Task: estimate the GGA-PBEsol result for a neutral Ti vacancy in Ti4MoAl3 (P4/mmm) (32-atom cell, from the pure elements).
Answer: defect formation energy 1.86 eV